ilmenite CdTiO3 ((0001) biaxial strain, ε = +1%) was studied in LDA, where its energy relative to the unstrained cell equals 2.558 meV/atom and its mean in-plane stress, positive in tension equals 3.553 GPa. TiO2-II (+1.6% strain applied along the [001] axis) was studied in Buckingham (force field), where its energy relative to the unstrained cell equals 2.155 meV/atom and its uniaxial stress, positive in tension equals 4.341 GPa. Within SevenNet-l3i5+D3(BJ) (machine-learned potential), BiSbSeTe2 (P1, No. 1) (applied [100]–[001] shear of +6.75%) is found to have an energy relative to the unstrained cell of 12.37 meV/atom and a shear stress of 1.869 GPa. Within MACE-MPA-0 (machine-learned potential), the Pd-Au-Sn compound PdAuSn8 (C222, No. 21) (+3% axial strain along [010] at fixed cross-section) is found to have an energy relative to the unstrained cell of 4.860 meV/atom and a uniaxial stress, positive in tension of 1.970 GPa.